Simulation summary

| crystal | system | functional | remark | result |
|---|---|---|---|---|
| amorphous Ga-Zn oxide (Ga:Zn = 1:2) | Zn atom (bonded to 4 O; 3.78 Å from the defect) at an O vacancy (charge +2; the missing O was bonded to 2 Ga and 1 Zn; nearest metals Zn at 2.8 Å, Ga at 2.9 Å, Ga at 3.0 Å, Zn at 3.0 Å and Ga at 3.3 Å) | r2SCAN | such values missed their lab check; a learned potential made the glass; includes a lasting rearrangement of the glass | ⁶⁷Zn NQCC (C_Q) 26.7 MHz; quadrupolar asymmetry parameter η$_Q$ 0.49 |
| GaP (gallium monophosphide) | substitutional Te on the P site complexed with substitutional Si on the Ga site, 0 charge state, C_3v configuration | RPBE at r²SCAN's lattice | - | mean Si–P distance over 3 neighbors of the defect Si atom in a 64-site cell with one k-point 2.304 Å |